Sc₄HfAg₃ intermetallic [P4/mmm, No. 123], (101) slab, terminated by half a plane of Ag over Sc and Ag by r2SCAN meta-GGA → direction-averaged surface stress (tensile positive) 1.6 N/m
(101̄) InPSe₂S₂ surface [C2, No. 5], terminated by half a plane of Se over S by r2SCAN+rVV10 → direction-averaged surface stress (tensile positive) 0.2 N/m